Simulation summary

## initially bare monoclinic ZrO2(-111), then modified (O replaced by 2 Cl: 0.8 per nm²), recoil ejection of Cl from the surface, kick along the outward normal to the Cl atom, which has 2 Cl-Zr bonds to the surface and lies 0.16 Å below the highest atom, 1.33 nm² cell at 0 K, one trajectory after a recoil of 6.208 eV
r2SCAN molecular dynamics results
peak restoring force on Cl: 2.05 eV/Å
height of the Cl atom above its initial position when the force peaks: 0.79 angstrom
θ_exit (from the surface normal, as the Cl comes clear): 11 degrees
parallel kinetic energy E∥ of Cl on clearing the surface: 0.07 eV
kinetic energy Ek of the slab as the chlorine atom comes free of the surface: 0.15 eV
maximum substrate atom displacement at the moment of Cl escape: 0.28 angstrom

## hydroxylated monoclinic HfO2(001), with 7.6 bridging OH per nm², then modified (added HCl: 5.7 per nm²), recoil ejection of Cl from the surface, kick along the outward normal to the Cl atom, which has no covalent bonds to the surface and is outermost, 1.06 nm² cell at 0 K, one trajectory after a recoil of 5.597 eV
r2SCAN molecular dynamics results
peak restoring force on Cl: 1.56 eV/Å
height of the Cl atom above its initial position when the force peaks: 0.94 angstrom
θ_exit (from the surface normal, as the Cl comes clear): 5 degrees
parallel kinetic energy E∥ of Cl on clearing the surface: 0.02 eV
kinetic energy Ek of the slab as the chlorine atom comes free of the surface: 0.14 eV
maximum substrate atom displacement at the moment of Cl escape: 0.74 angstrom

## rearranged form of amorphous InGaZnO4 with OH, then modified (added HCl: 1.7 per nm²), recoil ejection of Cl from the surface, kick along the outward normal to the Cl atom, which has 1 Cl-Ga bond to the surface and is outermost, 1.16 nm² cell at 0 K, one trajectory after a recoil of 5.369 eV
r2SCAN molecular dynamics results
remark: a learned potential made the glass
peak restoring force on Cl: 2.36 eV/Å
height of the Cl atom above its initial position when the force peaks: 0.76 angstrom
θ_exit (from the surface normal, as the Cl comes clear): 23 degrees
parallel kinetic energy E∥ of Cl on clearing the surface: 0.14 eV
kinetic energy Ek of the slab as the chlorine atom comes free of the surface: 0.12 eV
maximum substrate atom displacement at the moment of Cl escape: 1.04 angstrom